an O dangling bond (backed by one Si) with Cl in place of the O near the interface of SiO2 on Si0.75Ge0.25(110) strained to Si (at a depth of 5.8 Å in amorphous SiO2 from interface 1) was studied in DFT-r2SCAN (remark: one site in one model; not checked against measurements), where its ΔE_pass vs. Cl2 and O2 molecules, Fermi level at the Si0.75Ge0.25 midgap (exothermic < 0) equals -0.16 eV.
an O dangling bond (backed by three Hf) with Cl in place of the O near the interface of amorphous HfO2 on monolayer MoS2 (at a depth of 1.5 Å in amorphous HfO2 from interface 2) was studied in r²SCAN+rVV10 (remark: one site in one model; not checked against measurements), where its passivation reaction energy (negative if exothermic) exchanging atoms with Cl2 molecules and O2 molecules (Fermi level at mid-gap of monolayer MoS2) equals -0.07 eV.